First-principles data

* half-Heusler TmNiSb, vacancy: Ni: two-component LDA positron weight inside a 2 Å radius of the nickel vacancy centre 29 %
* Sr2La2MgTi3O12 (space group P1): r2SCAN E_form -3.51 eV/atom
* SrHo2Al2O7 (space group I4/mmm): r2SCAN E_form -3.58 eV/atom
* alpha-PbO2-type SnO2 (space group Pbcn): G₀W₀@r2SCAN (with r2SCAN's spin-orbit coupling added) calculated minimum direct band gap (G0W0+SOC) 3.70 eV, calculated direct QP gap minus fundamental QP gap (G_0W_0, SOC included) 0.00 eV
* PbSnS3 (space group Pnma): r2SCAN+rVV10 calculated bandgap 1.43 eV [measured: band gap 1.05 eV (orthorhombic)]
* TiFe5 (space group Cmmm): r2SCAN E_form -0.08 eV/atom
* Sr4IrO6 (space group R-3c), (11-20) surface: r2SCAN H adsorption energy at an anion site -0.83 eV
* Sc4TaRu5 (space group P4/mmm): r2SCAN+rVV10 atomic volume 16.0 A^3/atom
* K3SbSe4 (space group R3c): r2SCAN+rVV10 calculated bandgap 1.75 eV
* Ga4SiC4 (space group P6_3mc): r2SCAN+rVV10 crystal density 5.53 g/cc, energy relative to competing phases 410 meV atom⁻¹, cohesive energy of the solid 4.97 eV/atom
* Nd8NiCr7O24 (space group P-1): r2SCAN+U shear modulus 95 GPa, E-modulus 244 GPa
* MoBe4Cd3Sn8P16 (space group I-4): r2SCAN atomic volume 22.3 A^3/atom